Simulation summary

Compound & System & Method & Remark & Result \\
\hline
third intermediate in the aqueous cleavage of the Si-O bond of SiF3-OSi(OH)3 (a cluster model of SiO2) by water (helped by H2SO4) & 3 further explicit waters, etchant at 1 mol/L, its parts already together, associative path; at this point: adduct & B3LYP-D4/C-PCM & - & Si-O distance (bond to the leaving group) 1.879 Å \\
fourth intermediate in the aqueous cleavage of the Si-O bond of Si(OSiH3)F2-OSiH3 (a cluster model of SiO2) by NH2OH (by its O) & 3 further explicit waters, etchant at 1 mol/L, associative path; at this point: adduct & B3LYP-D4/C-PCM & - & Si-O distance (bond to the leaving group) 1.965 Å \\
second intermediate in the aqueous cleavage of the Si-O bond of Si(OH)3-OSi(OH)3 (a cluster model of SiO2) by water (helped by H3PO4) & 3 further explicit waters, etchant at 1 mol/L, associative path; at this point: adduct & B3LYP-D4/C-PCM & a structure keeps a stray imaginary mode & Si-O distance (bond to the leaving group) 1.900 Å \\
TS1 (aqueous Si–O cleavage by H$_2$F$_3$⁻, Si(OSiH$_3$)$_2$(OH)-OSiH$_3$ cluster model of SiO$_2$) & 3 further explicit waters, etchant at 1 mol/L, associative path; at this point: Si-F forms and 2 H transfers & B3LYP-D4/C-PCM & - & Si-O distance (bond to the leaving group) 1.704 Å; magnitude of the imaginary frequency 122 cm-1; Si-F distance (forming bond) 2.102 Å; angle between the forming bond and the bond to the leaving group 179 degrees \\
gas-phase reaction Si(CH3)3(OCH3) + cyclo[NHSiH2NHSiH2] → Si(CH3)3(NHSiH2NHSiH2OCH3) & second reactant: a molecular model of a silazane ring of two Si; surface modeled: silicon nitride & ωB97X-D3(BJ) & - & Si-O distance (reacting bond in the first reactant) 1.66 Å; Si-O Mayer bond order (reacting bond in the first reactant) 1.12; Hirshfeld charge on the Si in the first reactant 0.43 e \\
the third transition state in the aqueous cleavage of the Si-O bond of Si(OSiH3)2F-OSiH3 (a cluster model of SiO2) by H3PO4 & 3 further explicit waters, etchant at 1 mol/L, associative path; at this point: Si-O breaks & B3LYP-D4/C-PCM & - & Si-O distance (bond to the leaving group) 2.245 Å; magnitude of the imaginary frequency 105 cm-1 \\
INT2 for Si–O bond cleavage in SiF$_3$-OSiH$_3$ (SiO$_2$ cluster model) by aqueous NH$_2$O⁻ & 3 further explicit waters, etchant at 1 mol/L, associative path; at this point: adduct & B3LYP-D4/C-PCM & - & Si-O distance (bond to the leaving group) 1.706 Å; Si-N distance (new bond) 2.041 Å; angle between the new bond and the bond to the leaving group 176 degrees \\
the intermediate in the aqueous cleavage of the Si-O bond of Si(CH3)(OH)2-OSiH3 (a cluster model of a low-k organosilicate) by OH⁻ with N(CH3)4⁺ & 3 further explicit waters, etchant at 1 mol/L, its parts already together, associative path; at this point: adduct & B3LYP-D4/C-PCM & - & Si-O distance (bond to the leaving group) 1.822 Å \\
first intermediate in the aqueous cleavage of the Si-O bond of Si(OH)3-OH by HF with H3PO4 & 3 further explicit waters, etchant at 1 mol/L, its parts already together, associative path; at this point: adduct & B3LYP-D4/C-PCM & - & Si-O distance (bond to the leaving group) 1.687 Å; Si-F distance (new bond) 1.739 Å; angle between the new bond and the bond to the leaving group 90 degrees \\
third transition state of the Si-O bond rupture mechanism in the wet etching of SiO$_2$ by aqueous OH⁻ (cluster model SiF$_3$-OSi(OSiH$_3$)$_3$) & 3 further explicit waters, etchant at 1 mol/L, associative path; at this point: Si-O breaks and 3 H transfers & B3LYP-D4/C-PCM & - & Si-O distance (bond to the leaving group) 1.848 Å; magnitude of the imaginary frequency 467 cm-1 \\
the first transition state in the aqueous cleavage of the Si-O bond of Si(OH)2F-OSiH3 (a cluster model of SiO2) by HF2⁻ & 3 further explicit waters, etchant at 1 mol/L, associative path; at this point: Si-F forms & B3LYP-D4/C-PCM & - & Si-O distance (bond to the leaving group) 1.632 Å; magnitude of the imaginary frequency 160 cm-1; Si-F distance (forming bond) 2.289 Å; angle between the forming bond and the bond to the leaving group 82 degrees \\
transition-state structure for vapor-phase formation of NH$_2$SiH$_2$NHSiH$_2$OH from H$_2$O and cyclo-(NHSiH$_2$NHSiH$_2$) & singlet path; second reactant: a molecular model of a silazane ring of two Si; surface modeled: silicon nitride & ωB97X-D3(BJ) & - & Si-O distance (forming bond) 1.93 Å; Si-O Mayer bond order (forming bond) 0.61 \\
first transition state in the aqueous cleavage of the Si-O bond of Si(OH)2-O in the ring Si(OH)2O(Si(OH)2O) (a cluster model of strained SiO2) by water (helped by H3PO4) & 3 further explicit waters, etchant at 1 mol/L, associative path; at this point: Si-O forms & B3LYP-D4/C-PCM & - & Si-O distance (bond to the leaving group) 1.693 Å; magnitude of the imaginary frequency 63 cm-1; Si-O distance (forming bond) 2.959 Å; angle between the forming bond and the bond to the leaving group 81 degrees \\
the second transition state in the aqueous cleavage of the Si-O bond of SiF3-OB(OH)2 (a cluster model of borosilicate glass) by H3PO4 & 3 further explicit waters, etchant at 1 mol/L, associative path; at this point: Si-O forms and H transfer & B3LYP-D4/C-PCM & - & Si-O distance (bond to the leaving group) 1.670 Å; magnitude of the imaginary frequency 56 cm-1; Si-O distance (forming bond) 2.882 Å; angle between the forming bond and the bond to the leaving group 75 degrees \\
first intermediate in the aqueous cleavage of the Si-O bond of Si(OH)3-OSiH3 (a cluster model of SiO2) by HF with H3O⁺ & 3 further explicit waters, etchant at 1 mol/L, its parts already together, associative path; at this point: adduct & B3LYP-D4/C-PCM & - & Si-O distance (bond to the leaving group) 1.759 Å; Si-F distance (new bond) 1.730 Å; angle between the new bond and the bond to the leaving group 177 degrees \\
second transition state for cleavage of the Si–O bond in the SiO$_2$ cluster model Si(OH)$_2$F-OSiH$_3$ by NH$_2$O⁻ in water & 3 further explicit waters, etchant at 1 mol/L, associative path; at this point: Si-O breaks & B3LYP-D4/C-PCM & - & Si-O distance (bond to the leaving group) 2.426 Å; magnitude of the imaginary frequency 110 cm-1 \\
first intermediate in the aqueous cleavage of the Si-O bond of SiF3-OSi(OH)2F (a cluster model of SiO2) by HF with H3O⁺ & 3 further explicit waters, etchant at 1 mol/L, its parts already together, associative path; at this point: adduct & B3LYP-D4/C-PCM & - & Si-O distance (bond to the leaving group) 1.648 Å \\
second transition state in the aqueous cleavage of the Si-O bond of Si(OH)3-OAl(OH)2(H2O) (a cluster model of a silicate of Al) by water (helped by H3PO4) & 3 further explicit waters, etchant at 1 mol/L, associative path; at this point: H transfer & B3LYP-D4/C-PCM & - & Si-O distance (bond to the leaving group) 1.733 Å; magnitude of the imaginary frequency 700 cm-1 \\
first transition state in the aqueous cleavage of the Si-O bond of Si(OH)3-OSiH3 (a cluster model of SiO2) by F⁻ with NH4⁺ & 3 further explicit waters, etchant at 1 mol/L, its parts already together, associative path; at this point: Si-F forms & B3LYP-D4/C-PCM & - & Si-O distance (bond to the leaving group) 1.669 Å; magnitude of the imaginary frequency 154 cm-1; Si-F distance (forming bond) 2.159 Å; angle between the forming bond and the bond to the leaving group 175 degrees \\
first intermediate in the aqueous cleavage of the Si-O bond of Si(OH)2-O in the ring Si(OH)2O(SiH2O)3 (a cluster model of SiO2) by water & 3 further explicit waters, in pure water, associative path; at this point: adduct & B3LYP-D4/C-PCM & - & Si-O distance (bond to the leaving group) 1.645 Å \\
product complex (PC) of Si(OCH$_3$)$_3$(CH$_2$CH$_2$CH$_3$)(g) + HOSiH$_2$OSiH$_2$OH(g) → Si(OCH$_3$)$_2$(CH$_2$CH$_2$CH$_3$)(OSiH$_2$OSiH$_2$OH)(g) + CH$_3$OH(g) & singlet; path: proton relay through the neighboring OH; second reactant: a molecular model of a pair of neighbouring silanols; surface modeled: silica & ωB97X-D3(BJ) & - & Si-O distance (bond that the reaction forms) 1.62 Å; Si-O Mayer bond order (bond that the reaction forms) 1.15; H-O distance (bond that the reaction forms) 0.98 Å \\
second transition state in the aqueous cleavage of the Si-O bond of Si(NH2)(OH)2-OSiH3 (a cluster model of silicon oxynitride) by F⁻ & 3 further explicit waters, etchant at 1 mol/L, associative path; at this point: Si-O breaks & B3LYP-D4/C-PCM & - & Si-O distance (bond to the leaving group) 2.526 Å; magnitude of the imaginary frequency 81 cm-1 \\
SiF$_3$-OH in water & before any attack on the bond shown by the dash & B3LYP-D4/C-PCM & - & Si-O distance (bond to the leaving group) 1.594 Å \\
first transition state in the aqueous cleavage of the Si-O bond of Si(CH3)2F-OSiH3 (a cluster model of a low-k organosilicate) by HF & 3 further explicit waters, etchant at 1 mol/L, associative path; at this point: Si-F forms and 2 H transfers & B3LYP-D4/C-PCM & - & Si-O distance (bond to the leaving group) 1.704 Å; magnitude of the imaginary frequency 462 cm-1; Si-F distance (forming bond) 1.928 Å; angle between the forming bond and the bond to the leaving group 85 degrees \\